Calculations on the Ir_Ru defect in rutile RuO2 (1-in-8 replacement) with revPBE (remark: doubtful: it includes the strain energy of another functional's geometry) yield a ΔE_sub of 0.6 eV.
With AM05, we obtain for the Sn_In defect in lanthanum copper indium oxide LaCu2InO4 [P-1] (1-in-4 replacement) (remark: doubtful: it includes the strain energy of another functional's geometry) a ΔE_sub of 0.8 eV.
With r2SCAN, we obtain for the N_O defect (next to 4 Mg and 2 Zn) in magnesium zinc oxide MgZnO2 [P4/mmm] (1-in-16 replacement) (remark: doubtful) a ΔE_sub of 5.4 eV.
With PBE, we obtain for the Bi_Nb defect in niobium oxide NbO [Pm-3m] (1-in-12 replacement) (remark: doubtful: it includes the strain energy of another functional's geometry) a ΔE_sub of 4.8 eV.
With vdW-DF-cx, we obtain for the Sn_Zr defect in ZrHfCN [R3m] (1-in-7 replacement) (remark: doubtful: it includes the strain energy of another functional's geometry) a ΔE_sub of 6.1 eV.
With rSCAN, we obtain for the Ga_Si defect (site 2 of 2) in GeSi3O8 [Cmmm] (1-in-6 replacement) (remark: doubtful: it includes the strain energy of another functional's geometry) a ΔE_sub of 4.5 eV.
Calculations on the As_Bi defect (site 2 of 2) in zinc bismuth tin oxide ZnBi2SnO6 [R3] (1-in-8 replacement) with LDA (remark: doubtful: it includes the strain energy of another functional's geometry) yield a ΔE_sub of 0.7 eV.
Calculations on the Ca_Sr defect in Sr-Al compound SrAl4 [I4/mmm] (1-in-5 replacement) with optB88-vdW (remark: doubtful: it includes the strain energy of another functional's geometry) yield a ΔE_sub of 0.3 eV.
Calculations on the Cd_Bi defect in sodium bismuth fluoride NaBiF4 [R-3m] (1-in-4 replacement) with LDA yield a ΔE_sub of 2.5 eV.
Calculations on the Nb_Ti defect in titanium oxide TiO2 [I4/m] (1-in-12 replacement) with r2SCAN yield a ΔE_sub of 1.2 eV.
Calculations on the P_Se defect in Sb4SeS5 [P2_1/m] (1-in-4 replacement) with PBEsol yield a ΔE_sub of 1.5 eV.
Calculations on the Sb_Se defect in rubidium copper selenide Rb5CuSe3 [P31m] (1-in-9 replacement) with r2SCAN yield a ΔE_sub of 2.3 eV.
With SCAN, we obtain for the Hf_Ta defect in Ta-Nb-W-Ru compound TaNb2WRu2 [P4mm] (1-in-4 replacement) (remark: doubtful: it includes the strain energy of another functional's geometry) a ΔE_sub of -0.5 eV.
With PBEsol, we obtain for the Tl_In defect (site 2 of 2) in K-Na-In-Al compound KNa3In2Al2 [P-4m2] (1-in-8 replacement) a ΔE_sub of 0.1 eV.
Calculations on the Si_Al defect in chalcopyrite AlCuSe2 (1-in-8 replacement) with PET-MAD-S 1.6 (machine-learned potential) yield a ΔE_sub of 2.2 eV.
With SevenNet-l3i5+D3(BJ) (machine-learned potential), we obtain for Sb substituting for Te (next to 3 Mo) in WMoS2Te2 [P3m1] (1 in 8) a ΔE_sub of 0.3 eV.